With r2SCAN, we obtain for CoZr6Cl15 (Im-3m) an energy spacing of the two uppermost valence bands of 0.00 eV.

With r²SCAN+rVV10, we obtain for C4H12AgNS5 (Cc) an energy spacing of the two uppermost valence bands of 0.40 eV.

Calculations on KAgS2O7 (P-1) with r2SCAN yield an energy spacing of the two uppermost valence bands of 0.00 eV.

With r2SCAN, we obtain for Na6HCl5 (C2/m) an energy spacing of the two uppermost valence bands of 1.35 eV.

With r²SCAN+rVV10, we obtain for ordered Na0.5Li0.5AlTe2 (I-4) an energy spacing of the two uppermost valence bands of 0.19 eV.

Calculations on Na2GeTeO6 (P-31c) with r2SCAN yield an energy spacing of the two uppermost valence bands of 0.00 eV.

Calculations on La2OS2 (Pnma) with r2SCAN yield an energy spacing of the two uppermost valence bands of 0.01 eV.

With r²SCAN+rVV10, we obtain for K3NbBr2Cl6 (C2/m) an energy spacing of the two uppermost valence bands of 0.01 eV.

Calculations on silver tellurate (C2/c) with r2SCAN yield an energy spacing of the two uppermost valence bands of 0.00 eV.

Calculations on ordered Sr1.5Ca0.5ReN3 (P-3m1) with r2SCAN yield an energy spacing of the two uppermost valence bands of 0.34 eV.

With r²SCAN+rVV10, we obtain for C11H14N2O4 (P-1) an energy spacing of the two uppermost valence bands of 0.13 eV.

Calculations on SrYCuS3 (Pnma) with r2SCAN yield an energy spacing of the two uppermost valence bands of 0.00 eV.

Calculations on K3MgIn3Br8 (R-3m) with r²SCAN+rVV10 yield an energy spacing of the two uppermost valence bands of 0.04 eV.

With r²SCAN+rVV10, we obtain for C4H5O2N3 (P21) an energy spacing of the two uppermost valence bands of 0.02 eV.

With r²SCAN+rVV10, we obtain for C17H13NO5 (P-1) an energy spacing of the two uppermost valence bands of 0.19 eV.

With r2SCAN, we obtain for KPrPdO3 (C2/m) an energy spacing of the two uppermost valence bands of 0.02 eV.

Calculations on C9H9Cl2NO (P-1) with r²SCAN+rVV10 yield an energy spacing of the two uppermost valence bands of 0.00 eV.

With r²SCAN+rVV10, we obtain for Ba3AsP2 (P-62m) an energy spacing of the two uppermost valence bands of 0.00 eV.

Calculations on LiTlSrBr4 (P21/m) with r²SCAN+rVV10 yield an energy spacing of the two uppermost valence bands of 0.00 eV.

With r2SCAN, we obtain for KZnP (P63/mmc) an energy spacing of the two uppermost valence bands of 0.00 eV.

With r²SCAN+rVV10, we obtain for C14H10ClN3Pt (C2/c) an energy spacing of the two uppermost valence bands of 0.00 eV.

With r2SCAN, we obtain for CsBeH3 (C2/m) an energy spacing of the two uppermost valence bands of 0.57 eV.

With r2SCAN, we obtain for Ho(OH)S (P21/m) an energy spacing of the two uppermost valence bands of 0.09 eV.

With r2SCAN, we obtain for PbHF3 (P21/m) an energy spacing of the two uppermost valence bands of 0.00 eV.